First-principles data

| Compound | Symmetry | Method | Formation energy from the elements [eV per atom] |
|---|---|---|---|
| Ca2Pt2In | Immm | DFT-r2SCAN | -1.0 |